Calculated properties

Crystal & Space group & Case & Theory & Remark & Result \\
\hline
α-cristobalite SiO$_{2}$(101) with a single-silanol density of 4.9 nm⁻² & - & band of the symmetric C-H stretch of CH3 bonded to In (2 modes per cell) at the reacting site after the step O-H* + InMe3 → O-InMe2* + CH4, cell covering 1.6 square nanometres & rev-vdW-DF2 & not checked against measurements; the product may have lower forms & surface-normal component of the infrared intensity per cell 2.7 km/mol \\
gas-phase reaction Zn(iPr)2 → Zn(iPr) + iPr & - & - & ωB97M(2)//PBE0-D3(BJ) & the same calculation in ωB97M-V missed its lab check & bond dissociation enthalpy at 298 K 259.0 kJ mol⁻¹ \\
gaseous RhHCl2⁻ & - & doublet, anion of: dichlorohydridorhodium & ωB97X-D3(BJ) & - & interatomic distance d(Rh-H) 1.503 Å; distance from central Rh to ligand Cl 2.298 Å; Cl–Rh–Cl interatomic angle 174 deg; angle subtended at Rh by Cl and H 93 deg \\
bare amorphous HfO$_{2}$ substrate & - & inhibitor layer of aniline (bound by aniline → C6H6N* + H*), cell footprint 1.19 nm² & r2SCAN+rVV10 & this method missed its lab check on layers' densities and losses; one patch of a glass that a learned potential made & reaction energy per molecule for raising the grafting density from 0 to 0.8 nm⁻² -2.03 eV; reaction energy per molecule for raising the grafting density from 0.8 to 1.7 nm⁻² -2.08 eV; reaction energy per molecule for raising the grafting density from 1.7 to 2.5 nm⁻² -0.92 eV \\
elementary step SiBr$_{2}$Cl$_{2}$* + * → SiBrCl$_{2}$* + Br* on C54-TiSi$_{2}$(111) with Si termination & - & - & rev-vdW-DF2 & this method missed its lab check & forward barrier E$_{a}$,fwd, referenced to the adsorbed reactant 0.40 eV; saddle-point energy with respect to the gaseous reactant -0.05 eV \\
orthorhombic LaPdSn$_{2}$ & Cmcm & r2SCAN-relaxed structure, a < c < b & LAK & - & Sharvin conductance per unit area through the (001) plane 0.448 ×10¹⁵ S/m²; Sharvin conductance per unit area through the (100) plane 0.424 ×10¹⁵ S/m²; Sharvin conductance per unit area through the (010) plane 0.284 ×10¹⁵ S/m²; Sharvin conductance per unit area through the (110) plane 0.421 ×10¹⁵ S/m²; Sharvin conductance per unit area through the (101) plane 0.424 ×10¹⁵ S/m²; Sharvin conductance per unit area through the (011) plane 0.443 ×10¹⁵ S/m² \\
gaseous WOCl4(OMe2)⁺ & - & doublet, cation of: tetrachloro(dimethyl ether)oxotungsten & ωB97X-D3(BJ) & - & ZPE correction 2.513 eV \\
InGaZnO$_{4}$ (amorphous, quench rate = 3 K/ps) & - & O atom (neighbours Ga at 1.81 Å (which has 4 O), Ga at 1.85 Å (4 O), Zn at 1.95 Å (4 O)), pristine, quenched model 4, 1 eV broadening, energies calibrated against the measured ZnO peak & LAK with a full core hole on r2SCAN geometries & not checked against measurements; a learned potential made the glass & peak absorption cross section at the oxygen K edge (1st peak out of 3) 0.67 Mb; O K-edge XAS intensity at the top of peak 2 of 3 (as a cross section) 1.18 Mb; O K-edge absorption cross section at the 3rd of 3 peaks 0.50 Mb \\
Ga$_{2}$O$_{3}$ with an amorphous structure & - & Ga atom (neighbours O at 1.87, 1.89 and 1.90 Å; H at 1.53 Å; nearest metal Ga at 3.04 Å; 1.53 Å from the defect) at interstitial H (charge -1; as H on metal; nearest metals Ga at 1.5 Å, Ga at 3.0 Å, Ga at 3.1 Å, Ga at 3.1 Å and Ga at 3.2 Å) & r²SCAN & not checked against measurements; a learned potential made the glass; usually not the lowest form at this charge; without the cell's charged background, about 0.2 eV higher per unit of positive charge; with the core hole its sign may differ & initial-state gallium 1s core-electron binding energy minus its mean value in the film without defects -0.35 eV; initial-state Ga 1s core-level binding energy shift relative to the same atom in the defect-free structure -0.42 eV \\
polar orthorhombic ZrO$_{2}$ (space group 29) with a cation-site Ti fraction of 18.8% & - & fully relaxed Zr$_{26}$Ti$_{6}$O$_{64}$ supercell, one special quasi-random structure & LDA & - & mean static dielectric constant at fixed strain 30.1; ε$_{aa}$(0) at fixed strain, a being the long axis 25.6; constant-strain static dielectric constant, b-axis component 33.7; ε$_{c}$ at fixed strain (static, polar axis) 31.0 \\
Ta(NH)I* → Ta(HI)N* on the N-terminated ε-TaN(10-11) surface & - & - & r2SCAN+rVV10//rev-vdW-DF2 & the same calculation in rev-vdW-DF2 missed its lab check; only an estimate, as no saddle converged & forward barrier E$_{a}$,fwd, referenced to the adsorbed reactant 2.69 eV \\
rhombohedral ordered PbZr$_{0.5}$Ti$_{0.5}$O$_{3}$ & R3m & sulfur replacing oxygen (S$_{\mathrm{O}}$), Wyckoff 9b, coordination shell 1 × Ti and 1 × Zr, mean distance 2.05 Å, reservoirs at μ = μ(pure element) & HSE06 & not checked against measurements & energy of defect formation with the Fermi level at the gap centre 3.21 eV; thermodynamically stable charge state at E$_{F}$ = E$_{VBM}$ + E$_{g}$/2 0.00 e; E$_{form}$ at the VBM (q = 0) 3.21 eV \\
P at the Σ9 (114)[1-10] symmetric tilt grain boundary in fcc Rh & - & substituting on the most open Rh site, one solute atom per 1.23 nm² & r²SCAN & this method missed its lab check & segregation energy from substitutional solution in bulk rhodium (negative when the solute is bound) -0.40 eV \\
reactant complex of the gas-phase abstraction Ru(chd)(CO)3 + Cl → Ru(cyclo[CH2CHCHCHCHCH])(CO)3 + HCl & - & doublet; chd: 1,3-cyclohexadiene & PBE0-D3(BJ)//ωB97X-D3(BJ) & not checked against measurements & ΔH(298 K) relative to separated reactants -140.3 kJ mol⁻¹ \\
added Cd atom in a-SiCN:H (H content 39 at.%) & - & q = 0, cell-to-cell mean & r²SCAN & the glass is a bond-switching model & Bader net charge q$_{B}$ of Cd at the initial site of the migration path 0.17 e; total spin moment at the initial state (IS) of the hop 0 μ_B; nearest-neighbor distance of Cd in the initial state of migration 2.61 Å; host strain energy at the start of the migration path 0.73 eV \\
hydrogen interstitial defect in amorphous In-Ga-Zn oxide of metal composition In:Ga:Zn = 4:1:1 & - & charge +1, H bonded to an O whose neighbours are In at 2.12 Å, In at 2.21 Å, Zn at 2.36 Å, next O at 1.81 Å from the H & r²SCAN & a learned potential made the glass; this method's wavenumbers just missed their lab check & ν_O-H (harmonic) 3369 1/cm; length of the O–H bond 0.984 Å; net Bader charge of H 0.61 e \\
cubic AlSb & F-43m & P on Sb's site at the intrinsic stacking fault on (111), charge state 0 & r2SCAN (VASP) & not checked against measurements; no larger than its uncertainty & change in the fault energy per 1% of sites (of the Sb sites, estimated for a dilute random solution) -0.1 mJ/m² \\
amorphous Ga-Zn oxide (Ga:Zn = 1:5) & - & O atom (bonded to 1 Ga and 3 Zn; 2.94 Å from the defect) at interstitial H (charge -1; as H on metal; nearest metals Zn at 1.7 Å, Zn at 1.8 Å, Zn at 2.6 Å, Zn at 3.3 Å and Zn at 3.3 Å) & LAK on r2SCAN geometries & such values missed their lab check; a learned potential made the glass; usually not the lowest form at this charge & C_Q (e²qQ/h) of ¹⁷O -3.04 MHz \\
an isolated pair of neutral Al and Cs atoms & - & lowest electronic state found, relative to the separate atoms & scalar-relativistic CCSD(T) & not checked against measurements & interatomic potential at 1.3 Å 51.61 eV; interatomic potential at 1.4 Å 37.08 eV; interatomic potential at 1.5 Å 26.53 eV; interatomic potential at 1.6 Å 18.97 eV; interatomic potential at 1.8 Å 9.758 eV; interatomic potential at 2 Å 5.066 eV \\
K adatom on free-standing N-doped monovacancy graphene, with the 3 atoms around the C vacancy replaced by N & - & - & RPBE on r2SCAN+rVV10 geometries & the same calculation in r2SCAN+rVV10 missed its lab check & adsorption energy at the most stable site, relative to the isolated atom (positive = bound) 2.78 eV; ΔE$_{TS}$ for atom permeation, referenced to the gas-phase atom 5.11 eV; energy of the lowest-energy site referenced to the adatom on the pristine sheet -1.90 eV; relative energy of the pass-through transition state (zero: adatom on pristine sheet) 5.99 eV \\
a Si vacancy near the interface of SiO2 on Si(110) & - & 6.7 Å into the Si from interface 1, at a site bonded to 4 Si & r²SCAN & one site in one model; a nearby site is lower; a lower state of another sort isn't counted; the same calculation in HSE06 missed its lab check & ε(-1/-2) − E$_{VBM}$, Si 0.68 eV \\
wurtzite GaN & P6$_{3}$mc & vacancy–hafnium defect pair (V$_{\mathrm{Ga}}$–Hf$_{\mathrm{Ga}}$), most stable configuration on the diffusion path & r²SCAN & a rival form or path lies close; not checked against measurements & lowest principal value of the defect elastic dipole, q = -2, Fermi energy at the valence-band maximum (expansion positive) 4.1 eV; elastic dipole P$_{mid}$ (intermediate eigenvalue, positive for outward expansion of the crystal), charge -2, E$_{F}$ = VBM 11.5 eV; largest eigenvalue of the defect force-dipole tensor at charge -2, with the Fermi level at the valence band edge (positive when the defect expands the lattice) 12.8 eV \\
bare Ru(0001) slab & - & reaction [C4H9S]* + Ru(dmpd)2 → dmpd* + [C4H9S]Ru(dmpd) (Ru(dmpd)2 = bis(2,4-dimethylpentadienyl)ruthenium) at a full inhibitor layer of butanethiol (bound by BuSH → C4H9S* + ½ H2; 5.7 per nm²), cell footprint 1.57 nm² & r2SCAN+rVV10 & not checked against measurements; a surface atom is drawn up, over an unknown barrier; an inhibitor lifts off the surface, over an unknown barrier; from a constrained structure, not a true saddle & transition-state energy referenced to the reactants at infinite separation 7.24 eV; E$_{a}$ from the adsorbed state 7.79 eV \\
amorphous oxide with a metal composition of In:Ga:Zn = 1:1:4 & - & Zn atom (neighbours O at 1.94, 1.97 and 2.03 Å; H at 1.67 Å; nearest metal Zn at 2.78 Å; 1.67 Å from the defect) at an O vacancy holding two H (charge +2; as one H on metal and a hydroxyl; the missing O was bonded to 4 Zn; nearest metals Zn at 2.0 Å, Zn at 2.3 Å, Zn at 2.3 Å, Zn at 2.3 Å and Zn at 3.5 Å) & LAK ΔSCF on r2SCAN geometries & not checked against measurements; a learned potential made the glass; without the cell's charged background, about 0.2 eV higher per unit of positive charge & Zn 2p BE shift vs. mean Zn BE of the defect-free film 0.27 eV \\